According to r²SCAN+rVV10, a top Si atom (originally bonded to 4 O) carrying 3 dmae (the surface has 3 H on its O atoms; dmae = 2-dimethylaminoethoxide) on amorphous SiO2 presenting 1.4 free OH per nm² (lateral cell area of 1.45 nm²) (remark: a state is an ion pair, not a neutral adsorbed molecule; another Si also takes a fifth neighbour, which the equation doesn't show; crowded by its periodic images; one patch of a glass that a learned potential made; the site is in a strained three-membered ring; the surface is metastable, as it has a lower form) has a Bader charge of the Si atom of 3.33 e, a total Bader charge of the ligands of -2.35 e, an outward displacement of the Si atom of 2.52 Å and a number of the Si atom's remaining bonds to the surface of 0. At the DD-r²SCAN level, a Mn_Ti center in anatase (TiO2) (overall spin moment 2 μB when the defect charge is +1, 3 μB when it is 0) (remark: the same atoms are lower as another defect; the spin is unsure; may be a broken-symmetry spin state; the host also self-traps holes; such values missed their lab check) shows a vertical photoionization energy (hole release from charge +1) of 2.28 eV. According to r²SCAN ΔSCF on r²SCAN+rVV10 geometries, a surface O atom (bonded to Si, and to Mo of the adsorbate; 0.1 Å above the adsorbate-free surface's top heavy atom) beside reacted Mo(NtBu)2(NMe2)2 (turned into C12H31MoN4 (with H from the slab, on O)) on Si(100)-(2×1), with one OH and one H on each dimer, and every OH on the same side of the row (coverage 0.42 per nm²) (remark: its lab check passed, but had no case like this; the surface is metastable, as it has a lower form; other products may be lower) has a core-level O 1s binding energy (from the vacuum level of the adsorbate-free surface, calibrated to one measured line) of 534.69 eV. At the r²SCAN level, amorphous gallium zinc oxide (1:2 Ga:Zn) with one O replaced by Cl (at the oxygen site bound to gallium at 1.86 and 1.88 Å and to zinc at 1.96 Å before defect formation) (remark: a learned potential made the glass; not checked against measurements; one site in one model; includes a lasting rearrangement of the glass) shows a Fermi level, counted upwards from the conduction band minimum, at which the ion takes two electrons and parts into a neutral O vacancy and a distant ion (charge +1) of 0.22 eV. According to r²SCAN, an O atom (bonded to 2 Ga and 1 Zn; 3.97 Å from the defect) at an O vacancy holding one H (charge -1; as H on metal; the missing O was bonded to 2 Ga and 1 Zn; nearest metals Ga at 1.7 Å, Zn at 2.0 Å, Ga at 2.5 Å, Zn at 3.0 Å and Ga at 3.1 Å) in amorphous oxide of Ga and Zn in the atomic ratio 2:1 (remark: such values missed their lab check; a learned potential made the glass; metals trap two of the electrons) has a quadrupole coupling C_Q of ¹⁷O of 6.23 MHz and a field-gradient asymmetry η of 0.27. At the HSE06 level, interstitial Cu in Zn2SnO4 (P4122) (with the pure elements as reservoirs) (remark: a lower state may be missing; not checked against measurements) shows a formation energy with Fermi level in mid gap of 1.12 eV, a most stable charge with Fermi level in mid gap of 2 e, a formation energy with Fermi level at valence band top (charge +2) of -2.19 eV and a formation energy with Fermi level at valence band top (charge +1) of -0.30 eV. At the r²SCAN+rVV10 level, one CO molecule in amorphous GeSe2 (at one cell's bottleneck, centred 2.15 Å from the nearest atom of the undisturbed glass, closest contact C to Se 3.03 Å, at the transition state) (remark: a learned potential made the glass) shows a harmonic wavenumber of the guest with the glass held still (highest mode) of 2130 cm-1, a harmonic wavenumber of the guest with the glass held still (2nd highest mode) of 180 cm-1, a harmonic wavenumber of the guest with the glass held still (3rd highest mode) of 180 cm-1, a harmonic wavenumber of the guest with the glass held still (4th highest mode) of 90 cm-1 and a harmonic wavenumber of the guest with the glass held still (5th highest mode) of 80 cm-1. At the r²SCAN ΔSCF level, an In atom (with a share of the trapped electrons; neighbours O at 2.12, 2.15, 2.22 and 2.25 Å; nearest metal Ga at 2.64 Å; 3.7 Å from the defect) at interstitial H (charge -1; as a hydroxyl; nearest metals Ga at 2.4 Å, Ga at 2.5 Å, Ga at 2.8 Å, In at 2.9 Å and In at 3.2 Å) in amorphous In-Ga oxide (In:Ga = 1:2) (remark: not checked against measurements; a learned potential made the glass; metals trap two of the electrons, and in HSE06 such forms are almost never as stable as charge +1; includes a lasting rearrangement of the glass; without the cell's charged background, about 0.2 eV higher per unit of positive charge) shows a core-level In 3d binding-energy shift (relative to its element's mean in the defect-free film) of -0.43 eV. According to harmonic transition-state theory on RPBE//rev-vdW-DF2, the reaction Ni(tmeda)Cl2* + Al(CH3)3* → Ni(tmeda)Cl* + Al(CH3)3Cl* on Ni(111) (tmeda: tetramethylethylenediamine) (remark: the path may rise further; only an estimate, as no saddle converged) has a log10 of the forward rate constant in s⁻¹ (200 °C, per site at unit coverages) of 12.1, a log10 of the forward rate constant in s⁻¹ (300 °C, per site at unit coverages) of 12.2 and a log10 of the forward rate constant in s⁻¹ (400 °C, per site at unit coverages) of 12.3. At the HSE06 on r²SCAN geometries level, an O atom (bonded to 2 In and 1 Ga; 2.73 Å from the defect) at an O vacancy (charge +2; the missing O was bonded to 3 In; nearest metals In at 2.5 Å, In at 2.6 Å, In at 2.9 Å, Ga at 3.1 Å and In at 3.2 Å) in amorphous oxide of In and Ga in the atomic ratio 3:1 (remark: such values missed their lab check; a learned potential made the glass; includes a lasting rearrangement of the glass) shows a quadrupole coupling C_Q of ¹⁷O of 6.14 MHz. According to DD-RSH-CAM, interstitial Cr in Si2CN4 (Aea2) (remark: a lower state may be missing; less sure for a partly filled d or f shell; a charge may not be stable; the carriers may be the host's own; this method missed its lab check) has a transition level above valence band (+3/+2) of 0.21 eV and a transition level below conduction band (+3/+2) of 7.25 eV. At the HSE06 ΔSCF on r²SCAN geometries level, Al on Sc's site next to interstitial H in cubic Sc2O3 (Ia-3) (charge +1, on the Sc site with 6 O at 2.12 Å, atom: O with 1 H at 0.99 Å, 1 Al at 2.06 Å, 3 Sc at 2.24 to 2.39 Å and 1 O at 2.60 Å, 1.0 Å from the defect) (remark: such values missed their lab check) shows a core-level O 1s binding-energy shift (relative to the perfect crystal) of 2.46 eV. At the r²SCAN level, an additional F atom in a-Ru50Ta50 (energetically preferred site, mean of the cells) (remark: a learned potential made the glass) shows a coordination number of F of 3.7. According to PBEsol ΔSCF on r²SCAN+rVV10 geometries, a surface Ga atom (bonded to 3 N, and to O of the adsorbate; 0.1 Å above the adsorbate-free surface's top heavy atom) beside reacted H2O (split into OH (on Ga) and H (on N)) on bare GaN(10-10) (coverage 1.01 per nm²) (remark: its lab check passed, but had no case like this; its calibration, in a metal, may not carry over; other products may be lower) has a core-level Ga 2p3/2 binding energy (from the vacuum level of the adsorbate-free surface, calibrated to one measured line) of 1121.63 eV. According to HSE06 on r²SCAN+rVV10 geometries, polar o-phase ZrO2 (Pca21, No. 29) with anion-site fractions of 3.12% N and 3.12% Cl (Pbcm-mediated uniform switching, O displaced through the metal planes, Zr32O60N2Cl2 supercell, no external stress) (remark: not checked against measurements) has a switching barrier of 136.2 meV per formula unit. At the r²SCAN level, an In atom (neighbours O at 2.02, 2.08, 2.13, 2.14 and 2.27 Å; nearest metal Zn at 3.02 Å; 1.92 Å from the defect) at an O vacancy (charge +2; the missing O was bonded to 3 In; nearest metals In at 1.9 Å, In at 2.1 Å, In at 3.0 Å, In at 3.6 Å and In at 3.7 Å) in amorphous oxide of In and Zn in the atomic ratio 5:1 (remark: not checked against measurements; a learned potential made the glass; includes a lasting rearrangement of the glass; without the cell's charged background, about 0.2 eV higher per unit of positive charge; with the core hole its sign may differ) shows an initial-state In 1s binding-energy shift (relative to its element's mean in the defect-free film) of -0.15 eV and an initial-state In 1s binding-energy shift (relative to the same atom without the defect) of -0.36 eV.